| formula | symmetry | system | theory | remark | result | experimental value |
|---|---|---|---|---|---|---|
| body-centered cubic Nb | - | (100)-oriented surface, terminated by Nb over Nb | r²SCAN | - | E_surf 2.43 J m⁻² | Nb (Im-3m): mean surface energy 2.1 J/m² (high temperature, printed temperature unit doubtful) |
| La₁₅GdO₂₄ | C2, monoclinic | (110)-oriented surface, terminated by La₃O₄ over LaO₂, from the bulk band edges | r²SCAN | - | EA 0.52 eV | - |
| TmNi2Al3 | P6/mmm | (10-10) surface, ending in half a plane of Al over Ni | r²SCAN | - | mean of the two principal surface stresses (tension positive) 1.4 N/m | - |
| Ruddlesden-Popper Sr2SnO4 | I4/mmm | F on O's site, site 4e at 0 0 0.16, in the growth that favours it most | r2SCAN with HSE06 band edges | - | charge-state +1 formation energy (EF at the VB maximum) -2.28 eV; charge-state -1 formation energy (EF at the VB maximum) 5.48 eV | - |
| HfZrO₄ | Pc, monoclinic | Ga_Hf-Ta_Hf associate, ordered alloy phase | HSE | - | magnetic moment (q = +1) 1 μ_B; magnetic moment (q = 0) 0 μ_B; magnetic moment (q = -1) 1 μ_B; magnetic moment (q = -2) 0 μ_B | - |
| alpha-Al₂O₃ | - | C_Al-Hf_Al associate | PBE0 | C_Al–Hf_Al(-3) has rearranged away from the named sites; the host may rearrange around C_Al–Hf_Al(-3); C_Al–Hf_Al(-4) can rearrange into a lower defect; C_Al–Hf_Al(-4) has rearranged away from the named sites; the host may rearrange around C_Al–Hf_Al(-4); C_Al–Hf_Al(-4) may not be converged | trap level Et − Ev (3-/4-) 6.77 eV | - |
| cubic BN | - | Si_B-Vac_N associate | HSE | shallow levels aren't counted | maximum stable charge 2 e; lowest stable q -2 e | - |
| chalcopyrite BeSiN₂ | I4̄2d, tetragonal | O_N center, defect formation energy minimized over growth conditions | r2SCAN with HSE06 band edges | - | charge-state +1 formation energy (EF at the VB maximum) -2.32 eV; charge-state 0 formation energy (EF at the VB maximum) 2.48 eV | - |
| Ag₂InSbS₄ | Pmn2₁, orthorhombic | (100)-oriented surface, terminated by Ag over S | r2SCAN+rVV10 | - | Ag surface-atom displacement along the outward normal, referenced to the slab center -1.06 Å | - |
| wolframite-type MgWO₄ | P2/c, monoclinic | Nb_W center | HSE | - | trap level Et − Ev (0/-) 1.03 eV; trap depth Ec − Et (0/-) 3.82 eV | - |
| NiCoAsO₆ | P3̄1c, trigonal | (101̄0)-oriented surface, terminated by CoO₂ (out of CoAsO₄) over AsO₂ (out of CoAsO₄) and Ni₂O₄ | r²SCAN | - | sphere-integrated magnetisation of the outermost cobalt atoms 1.96 μ_B; sphere-integrated magnetisation of the outermost nickel atoms 1.72 μ_B | - |
| Sr4Ir0.25Pd0.75O6 | R-3c | random alloy | HSE | - | computed band-gap energy 1.66 eV | - |
| A15 Mo₃Al | - | (100)-oriented surface, terminated by Mo₂Al over Mo | r²SCAN | - | work function φ 4.65 eV | - |
| InGaZnO₄ | P2/m, monoclinic | F_O-N_O associate, ordered alloy phase | HSE | - | trap level Et − Ev (3+/+) 0.49 eV; trap depth Ec − Et (3+/+) 2.49 eV; trap level Et − Ev (+/0) 1.54 eV; trap depth Ec − Et (+/0) 1.44 eV | - |
| Li2SnS3 | C2/c | (13-3) surface, ending in Li2SnS3 over Li2SnS3 | r²SCAN | - | E_surf 0.35 J m⁻² | - |
| tetragonal SiS₂ | I4̄2d, tetragonal | Ti_Si center, defect formation energy minimized over growth conditions | r2SCAN with HSE06 band edges | - | charge-state +2 formation energy (EF at the VB maximum) 1.56 eV; charge-state +1 formation energy (EF at the VB maximum) 0.95 eV; charge-state 0 formation energy (EF at the VB maximum) 1.01 eV; charge-state -1 formation energy (EF at the VB maximum) 3.85 eV; charge-state -2 formation energy (EF at the VB maximum) 8.13 eV | - |
| beta-BaZrF₆ | - | K_Ba center | r2SCAN with HSE06 band edges | further charges may be stable | N_unpaired (q = 0) 1; N_unpaired (q = -1) 0.00 | - |
| FeₓSc₁₋ₓF₃ (x = 0.5) | R3̄c, rhombohedral | random solid solution | r2SCAN+U | - | E_form -3.45 eV atom⁻¹ | - |
| wurtzite AlN | P63mc | Be on Al's site next to Hf on Al's site | HSE | at or just beyond a band edge in HSE06 | trap level Et − Ev (-/2-) 5.94 eV; trap depth Ec − Et (-/2-) -0.34 eV | - |
| BaCr₂(P₂O₇)₂ | P1̄, triclinic | (010)-oriented surface, terminated by half a layer of Ba over O, from the bulk band edges | r2SCAN+U | - | EA 2.72 eV | - |
| SnSi₂O₆ | C2/c, monoclinic | (111̄)-oriented surface, terminated by O over Si, from the bulk band edges | r²SCAN | - | ionization energy 8.84 eV | - |
| AgMg₂AlTe₄ | I4̄2m, tetragonal | N_Te center | r2SCAN+rVV10 with HSE06 band edges | - | N_unpaired (q = 0) 1; N_unpaired (q = -1) 0.00 | - |
| BeCdSi₂P₄ | I4̄, tetragonal | (001)-oriented surface, terminated by half a layer of P over BeSi, from the bulk band edges | HSE | - | EA 4.33 eV | - |
| perovskite SrHfS₃ | - | Hfᵢ center, defect formation energy minimized over growth conditions | r2SCAN with HSE06 band edges | further charges may be stable | charge-state +4 formation energy (EF at the VB maximum) -5.11 eV; charge-state +3 formation energy (EF at the VB maximum) -3.34 eV; charge-state +2 formation energy (EF at the VB maximum) -1.22 eV; charge-state +1 formation energy (EF at the VB maximum) 1.04 eV | - |